PtNi$_{3}$ (I4/mmm, tetragonal) by r²SCAN -> Im ε$_{inter}$ at ħω = 3 eV 10, Im ε$_{inter}$ at ħω = 5 eV 5.3
Au$_{6}$Pd$_{2}$Sc (C2/m, monoclinic) by r²SCAN -> Im ε$_{inter}$ at ħω = 0.5 eV 60, Im ε$_{inter}$ at ħω = 0.75 eV 43, Im ε$_{inter}$ at ħω = 1 eV 33, Im ε$_{inter}$ at ħω = 1.25 eV 27, Im ε$_{inter}$ at ħω = 1.5 eV 21, Im ε$_{inter}$ at ħω = 2 eV 18
Zn$_{2}$Ca$_{2}$Ba (Cmmm, orthorhombic) by r²SCAN -> Im ε$_{inter}$ at ħω = 0.5 eV 48, Im ε$_{inter}$ at ħω = 0.75 eV 32, Im ε$_{inter}$ at ħω = 1 eV 24, Im ε$_{inter}$ at ħω = 1.25 eV 19, Im ε$_{inter}$ at ħω = 1.5 eV 12, Im ε$_{inter}$ at ħω = 2 eV 8.4
CoNb$_{4}$P (P4/mcc, tetragonal) by r²SCAN -> Im ε$_{inter}$ at ħω = 3 eV 20, Im ε$_{inter}$ at ħω = 5 eV 12
TaNbNiPd (P4mm) by r²SCAN -> Im ε$_{inter}$ at ħω = 0.5 eV 30, Im ε$_{inter}$ at ħω = 0.75 eV 29, Im ε$_{inter}$ at ħω = 1 eV 39, Im ε$_{inter}$ at ħω = 1.25 eV 33, Im ε$_{inter}$ at ħω = 1.5 eV 25, Im ε$_{inter}$ at ħω = 2 eV 29
FrInPb (P4/nmm) by r²SCAN -> Im ε$_{inter}$ at ħω = 0.5 eV 21, Im ε$_{inter}$ at ħω = 0.75 eV 5.8, Im ε$_{inter}$ at ħω = 1 eV 4.2, Im ε$_{inter}$ at ħω = 1.25 eV 12, Im ε$_{inter}$ at ħω = 1.5 eV 20, Im ε$_{inter}$ at ħω = 2 eV 14
La3Ni8Zn (R3m) by r²SCAN -> Im ε$_{inter}$ at ħω = 0.5 eV 63, Im ε$_{inter}$ at ħω = 0.75 eV 51, Im ε$_{inter}$ at ħω = 1 eV 50, Im ε$_{inter}$ at ħω = 1.25 eV 41, Im ε$_{inter}$ at ħω = 1.5 eV 30, Im ε$_{inter}$ at ħω = 2 eV 24
PtY$_{2}$As$_{2}$ (P6$_{3}$mc, hexagonal) by r²SCAN -> Im ε$_{inter}$ at ħω = 3 eV 12, Im ε$_{inter}$ at ħω = 5 eV 9.5
Ba2Ni2Sn2N (C2/m) by r²SCAN -> Im ε$_{inter}$ at ħω = 3 eV 7.7, Im ε$_{inter}$ at ħω = 5 eV 5.9
Al$_{2}$Pd$_{8}$Ge (C2/m, monoclinic) by r²SCAN -> Im ε$_{inter}$ at ħω = 3 eV 9.9, Im ε$_{inter}$ at ħω = 5 eV 5.9
Rh$_{4}$TaMg$_{3}$ (Pmmm, orthorhombic) by r²SCAN -> Im ε$_{inter}$ at ħω = 3 eV 16, Im ε$_{inter}$ at ħω = 5 eV 10
ZnPtScY (F$\bar{4}$3m, cubic) by r²SCAN -> Im ε$_{inter}$ at ħω = 3 eV 5.4, Im ε$_{inter}$ at ħω = 5 eV 11